[WC] TaNbW2S8, nanosheet (remark: doubtful: it includes the strain energy of another functional's geometry): energy of mixing from NbWS4 and TaWS4 as such sheets = -0.354 meV/atom